dissociative electron capture by gaseous GeO(OH) to form the GeO⁻ anion and neutral OH by PBE0-D3(BJ)//ωB97X-D3(BJ) (remark: not checked against measurements) -> reaction threshold energy from thermochemistry at 0 K 1.40 eV
polar orthorhombic Pca2₁ Hf0.5Zr0.5O2 with Y on an Hf site paired with a vacant O site at the 180° domain wall on (010), with the tetragonal pattern reversed and the polar layers in register, which is locally Pbca, cations ordered in planes that alternate along c, charge +1, defect at (0, 0, 0) and (0.25, -0.25, -0.25) of the non-polar parent's cell, 3-fold O site, one defect per 53 Å² of wall by r2SCAN+rVV10 (remark: not checked against measurements; the defect partly reverses its neighbours; the defect changes its form as the wall passes; the defect's form is only metastable; uncorrected for its images' field, which can attract the wall) -> abs(ΔE) between the two domains 0.137 eV
gaseous LaCl2(SMe), name: dichloro(methanethiolato)lanthanum by B2GP-PLYP-D3(BJ)//ωB97X-D3(BJ) (remark: not checked against measurements) -> vertical ionization energy 9.17 eV, adiabatic ionization energy (AIE) including structural rearrangement of the cation 8.28 eV, VEA 1.20 eV, AEA 1.31 eV, anion VDE 1.38 eV
elementary step Mo(PF2)(PF3)* + * → Mo(PF2)* + PF3* on Mo(110) by harmonic transition-state theory on r2SCAN+rVV10//rev-vdW-DF2 (remark: the same calculation in rev-vdW-DF2 missed its lab check on barriers; no saddle was found on the path) -> log10 of the forward rate constant in s⁻¹ at 200 °C 7.7, log10 of the forward rate constant in s⁻¹ at 300 °C 8.8, log10 of the forward rate constant in s⁻¹ at 400 °C 9.6, log10 of the backward rate constant in site⁻¹ s⁻¹ at 300 °C and unit coverages 12.9
a-InGaZnO (In:Ga:Zn = 4:1:1), O atom (neighbours Zn at 2.05 Å (which has 4 O), In at 2.07 Å (6 O), In at 2.12 Å (6 O)), defect-free, quenched sample 4, 1 eV broadening, energy scale calibrated to ZnO's measured peak by LAK with a full core hole on r2SCAN geometries (remark: not checked against measurements; a learned potential made the glass) -> peak absorption cross section at the oxygen K edge (1st peak out of 3) 1.42 Mb, σ_abs at O K-edge peak 2 of 3 0.52 Mb, oxygen K-edge X-ray absorption cross section at peak 3 of 3 0.48 Mb
gas-phase dissociative electron attachment e⁻ + Hf(vinyl)Cl3 → HfCl3⁻ + C2H3 by B2GP-PLYP-D3(BJ)//ωB97X-D3(BJ) (remark: not checked against measurements) -> reaction threshold energy from thermochemistry at 0 K 2.47 eV
WAl5 in P6322, (10-12) surface, outer planes as cut: Al2/AlW/Al2/AlW at depths of 0.0/0.5/1.0/1.5 Å by RPBE//rev-vdW-DF2 (remark: not checked against measurements) -> work function 4.0 eV
Al(110) surface carrying 2.2 adsorbed hydrogen atoms per nm², with no termination before adsorption, removal of one surface atom as AlH(g), 0.90 nm² cell by RPBE//r2SCAN+rVV10 (remark: not checked against measurements; an upper bound) -> energy required for removal at the least strongly held site found, any ligands being taken from the surface 2.36 eV
the gas-phase reaction Zr(NEt2)4 → ZrH(NEt2)3 + EtN=CHMe by ωB97M-V//PBE0-D3(BJ) (remark: not checked against measurements; the saddle lies below the separated products) -> one-step activation enthalpy at 298 K 157.5 kJ mol⁻¹, one-step free-energy barrier, ΔG‡, at T = 298 K and p = 1 bar 163 kJ mol⁻¹, one-step free-energy barrier, ΔG‡, at T = 500 K and p = 1 bar 164 kJ mol⁻¹, one-step free-energy barrier, ΔG‡, at T = 700 K and p = 1 bar 165 kJ mol⁻¹
a-InGaZnO (In:Ga:Zn = 5:1:6), Zn atom (neighbours O at 1.97, 1.99, 2.00 and 2.01 Å; nearest metal Zn at 2.64 Å; 4.08 Å from the defect) at an O vacancy (charge +1; the missing O was bonded to 1 In and 3 Zn; nearest metals In at 1.6 Å, Zn at 2.0 Å, Zn at 2.2 Å, Zn at 2.6 Å and Zn at 3.0 Å) by HSE06 on r2SCAN geometries (remark: not checked against measurements; a learned potential made the glass; the isotropic part lacks core polarization; this form is never the stable one in HSE06) -> ⁶⁷Zn isotropic hf coupling 9.2 MHz, smallest-magnitude ⁶⁷Zn A-tensor principal component 8.4 MHz, intermediate-magnitude principal value of the ⁶⁷Zn hyperfine tensor 8.7 MHz, ⁶⁷Zn hyperfine coupling A_zz (largest-magnitude principal value) 10.4 MHz
cyclo[CH2CHCHCHCHCH] surface species on rhodium (211) by RPBE//rev-vdW-DF2 (remark: the same calculation in rev-vdW-DF2 missed its lab check) -> formation energy referenced to gas-phase CH4 and H2 6.08 eV
the reaction C2H6* → C2H5* + H* on Si-terminated TiSi(210) (axes b < c < a) by harmonic transition-state theory on optB88-vdW//rev-vdW-DF2 (remark: the same calculation in rev-vdW-DF2 missed its lab check on barriers) -> log10 of the forward rate constant in s⁻¹ at 200 °C 1.6, log10 of the forward rate constant in s⁻¹ at 300 °C 3.4, log10 of the forward rate constant in s⁻¹ at 400 °C 4.7, log10 of the backward rate constant in site⁻¹ s⁻¹ at 300 °C and unit coverages 8.0, log10 of the probability of reaction per surface impingement from the gas at 300 °C -8.3